The reaction O-InEt2* + H2O → O-InEt(OH)* + C2H6 (co-reactant's ligand exchange; following O-H* + InEt3 → O-InEt2* + C2H6; the grafted In is bonded to one O and one OH of the surface) on wurtzite ZnO(0001) with a bridging hydroxyl coverage of 5.6 OH/nm² (1.08 nm² supercell) was studied in r2SCAN+rVV10 (remark: the polar slab has an unscreened field; the saddle covers only a later part of the step), where its lower bound on ν_imag at the transition state equals 1152 cm⁻¹.

The etch step Br2(g) → Br (on 1 As) + Br (on 1 In) (Br2 breaking its Br-Br bond) on (110) face of InAs with no preadsorbed species (cell area 1.57 nm²) was studied in r2SCAN+rVV10 (remark: the saddle may be that of another motion; so low a frequency is only rough), where its lower bound on the magnitude of the TS imaginary frequency equals 37 cm⁻¹.